Simulation summary

DFT (r2SCAN) predicts that YZnGa [P6$_{3}$/mmc] has a shear modulus G of 62.5 GPa, an E-modulus of 149 GPa, a negative ratio of transverse to axial strain of 0.19, a volumetric mass density of 6.17 g/cm³, a bulk modulus −V(∂P/∂V) of 77.4 GPa and a universal anisotropy index A^U of 0.47. DFT (r2SCAN) predicts that CaZr$_{2}$Rh$_{3}$ [P4/mmm] has a shear modulus G of 43.1 GPa, an E-modulus of 115 GPa, a negative ratio of transverse to axial strain of 0.33, a volumetric mass density of 7.84 g/cm³, a bulk modulus −V(∂P/∂V) of 113 GPa and a universal anisotropy index A^U of 0.10.